Simulation summary

crystal	case	functional	remark	log10 of the uptake rate ratio of W(110) to HfO<sub>2</sub> at 250 °C
bare W(110) versus amorphous HfO2 with 6.7 OH per nm²	initial uptake of tetrakis(dimethylamido)hafnium after the inhibitor iodoethane (100 Pa; a full layer wherever it stays), precursor at 10 Pa	transition-state theory on optB88-vdW//r2SCAN+rVV10 (no better than guessing on published processes)	r2SCAN+rVV10 missed its lab check on sticking probabilities; first steps on ideal surfaces, not a film's selectivity; one patch of a glass that a learned potential made; this approach missed its lab check on selectivity; uptake on HfO2 may be too high; uptake on W(110) may be too high	-12.0